| crystal | symmetry | functional | ε∞ | ionic contribution to the dielectric constant | n | optical birefringence | below-bandgap Fresnel reflectance | electronic polarisability [Å³ per formula unit] |
|---|---|---|---|---|---|---|---|---|
| YPSe2S2 | P-1 | r²SCAN and r²SCAN+rVV10 | 5.57 | 3.06 | 2.36 | 0.338 | 0.164 | 21.5 |